Computed values

| formula | symmetry | case | theory | remark | result |
|---|---|---|---|---|---|
| RuSn2 | I4/mcm | - | hybrid DFT (HSE06) | - | density of states within about 0.4 eV of the Fermi level 0.460 states/eV per atom |
| TiMnCo4 | F-43m | neutral Ti vacancy, 24-atom cell | DFT (r2SCAN) | doubtful | density of states within about 0.4 eV of the Fermi level 0.820 states/eV per atom; spin polarisation near the Fermi level -57.79 %; net spin moment of the cell 38.79 μB; largest spin moment on one atom 3.814 μB |
| Rh2Cu2Zn3 | R-3m | Ru substituting for Rh, 25% Ru | hybrid DFT (HSE06) | - | density of states within about 0.4 eV of the Fermi level 0.447 states/eV per atom |
| Fe7Pt3Ni2 | P2/m | neutral O in an interstitial position, 24-atom cell | WC | - | density of states within about 0.4 eV of the Fermi level 0.814 states/eV per atom; spin polarisation near the Fermi level -33.63 %; net spin moment of the cell 43.8 μB; largest spin moment on one atom 2.823 μB |
| Nb6Mo5Ge | C2/m | neutral Ge-on-Mo antisite (site 2 of 3), 24-atom cell | r²SCAN+SOC | - | density of states within about 0.4 eV of the Fermi level 0.558 states/eV per atom |
| Co2Al5 | P63/mmc | Sn substituting for Co (12-fold site), 1 in 8 | AM05 | - | density of states within about 0.4 eV of the Fermi level 0.382 states/eV per atom |
| Ti3ZnCN | P-3m1 | - | DFT (LDA) | - | density of states within about 0.4 eV of the Fermi level 0.513 states/eV per atom |
| Mn5FeCo6 | Cmmm | - | DFT (r2SCAN) | - | density of states within about 0.4 eV of the Fermi level 0.733 states/eV per atom; spin polarisation near the Fermi level 60.09 %; largest spin moment on one atom 3.125 μB |
| Pt2Te | C2/m | - | DFT-PBEsol | - | density of states within about 0.4 eV of the Fermi level 0.467 states/eV per atom |
| YNbSi | P4/nmm | Ta substituting for Nb, 1 in 8 | hybrid DFT (HSE06) | - | density of states within about 0.4 eV of the Fermi level 0.661 states/eV per atom |
| MgCoGe | P4/nmm | Ir substituting for Co, 1 in 8 | LAK | - | density of states within about 0.4 eV of the Fermi level 0.434 states/eV per atom |
| Nb5Si4 | P63/mcm | neutral Si vacancy (8-fold site), 36-atom cell | DFT-PBEsol | - | density of states within about 0.4 eV of the Fermi level 0.506 states/eV per atom |
| Ca2TaPt3Si4 | P-4m2 | neutral Si vacancy (site 2 of 3), 40-atom cell | HISS | - | density of states within about 0.4 eV of the Fermi level 0.344 states/eV per atom |
| ordered MgIn4.5Ga0.5 | P4/mmm | Cd substituting for Mg, 1 in 4 | v2-sregTM | - | density of states within about 0.4 eV of the Fermi level 0.424 states/eV per atom |
| Ta3Cr | P4/mmm | neutral B in an interstitial position, 32-atom cell | vdW-DF2 | - | density of states within about 0.4 eV of the Fermi level 1.051 states/eV per atom |
| MgAg2Ga5 | Pbam | Zn substituting for Ga (site 2 of 3), 1 in 20 | hybrid DFT (HSE06) | - | density of states within about 0.4 eV of the Fermi level 0.276 states/eV per atom |
| ordered In0.75Ga0.25 | Pm-3m | - | DFT-PBEsol | - | density of states within about 0.4 eV of the Fermi level 0.464 states/eV per atom; shear modulus (Hill average) 3.47 GPa; Young's modulus (Hill average) 10.17 GPa; elastic constant C11 49.21 GPa; elastic constant C12 48.69 GPa; elastic constant C44 10.34 GPa |
| CrFe2GaC | P4/mmm | - | hybrid DFT (HSE06) | - | density of states within about 0.4 eV of the Fermi level 0.351 states/eV per atom; spin polarisation near the Fermi level -18.83 %; largest spin moment on one atom 2.547 μB |
| RuRh7Pt4 | P-3m1 | Au substituting for Rh (site 4 of 4), 14.3% Au | DFT (r2SCAN) | - | density of states within about 0.4 eV of the Fermi level 1.320 states/eV per atom |
| YSc5SiSe3S2 | Cm | - | DFT (LDA) | - | density of states within about 0.4 eV of the Fermi level 0.464 states/eV per atom |
| V4CrRh | P2/m | - | DFT (r2SCAN) | - | density of states within about 0.4 eV of the Fermi level 0.685 states/eV per atom |
| Nb2CN | P-6m2 | Cl substituting for C, 1 in 8 | TM | - | density of states within about 0.4 eV of the Fermi level 0.364 states/eV per atom |
| ordered ZrIn0.5Al0.5 | I-4m2 | - | r²SCAN+D3(BJ) | - | density of states within about 0.4 eV of the Fermi level 0.568 states/eV per atom |
| ZrRh6Ge4 | P-6m2 | neutral Zr-on-Ge antisite (9-fold site), 33-atom cell | vdW-DF2 | - | density of states within about 0.4 eV of the Fermi level 0.488 states/eV per atom |